At the PBE0 level, a 2D sheet of NbMoReS₆ [No. 8] (1 layer) shows an electron affinity of 4.1 eV.

At the MEAM (force field) level, a neutral vacancy in Fe [No. 139] (32-atom cell, from the pure elements) shows a formation energy of 1.9 eV. Measurements on Fe (α, Im-3m) find a vacancy formation energy of 1.6 eV (paramagnetic).

According to DFT (LDA), a (100) slab of SrPtGe₃ [No. 107] (4.5 Å film) has a density of states within about 0.2 eV of the Fermi level of 0.688 states/eV per atom.

At the B3LYP level, Mg₄SO₃ [No. 221] shows a calculated band gap of 5.6 eV.

According to DFT (LDA), a (0001) film of TaMo4 (about 14 Å thick ({111} on the underlying cubic axes)) has a calculated band gap of 0.0 eV.

According to DFT-PBE, TiFeO₃ [No. 155] has a density of states within about 0.4 eV of the Fermi level of 0.430 states/eV per atom, a spin polarisation near the Fermi level of -97.39 % and a largest spin moment on one atom of 3.623 μB. In the lab, TiFeO3 (ilmenite, R-3) shows an ordered moment of 4 μB (for Fe).

At the DFT (r2SCAN) level, substitutional B on the C site in zinc-blende GeC [No. 216] (1 in 16) (remark: doubtful) shows a net spin moment of the cell of 0.342 μB and a largest spin moment on one atom of 0.039 μB.

At the DFT (LDA) level, a (110) slab of rock-salt HfC [No. 225] (4.9 Å film) shows a work function of 4.0 eV. As measured, HfC (Fm-3m) has a work function of 4 eV.